Computed values

r2SCAN+rVV10 predicts that Cs2PtAt6 (I4/mmm) has a magnetic moment per atom of 0.00 μB/atom.

hybrid DFT (HSE06) predicts that BiAlTeO₆ (P-31c, #163) has a formation energy per atom of -1.68 eV/atom.

DFT (LDA) predicts that K₂CdI₂F₂ (I4/mmm, #139) has a D_calc of 4.68 g/cm3.

DFT (r2SCAN) predicts that BaZnF4 (Cmc21) (remark: without LO-TO splitting) has an ω_max(Γ) of 485 cm⁻¹.

DFT (r2SCAN) predicts that CaB₃O₅F (P2₁, #4) (remark: without LO-TO splitting) has an ω_max(Γ) of 1541 cm⁻¹.

r2SCAN+rVV10 predicts that BaGeSiF (P4/nmm) has a transparency bandwidth above the lowest plasmon energy of 0.00 eV, a spectral bandwidth of optical hyperbolicity of 0.70 eV, a CIELAB chroma C*_ab of 12, a lightness L* of 68, an a* of 4 and a color coordinate b* of 11.

DFT (r2SCAN) gives K3CuSi4 (Ama2) a formation energy per atom of -0.09 eV/atom.

DFT (r2SCAN) predicts that α-GaO(OH) has a D_calc of 4.82 g/cm3, an energy relative to competing phases of 18 meV per atom and a cohesive energy of the solid of 4.42 eV/atom. Experiment gives it a density of 5.2 g/cm³ (orthorhombic).